According to r2SCAN, As substituting for Ge (next to 2 Ir and 2 Ni) in La2Ni3IrGe4 (Cmm2) (1 in 12) has an average DOS within approximately ±0.4 eV of the Fermi level of 0.626 states/eV per atom.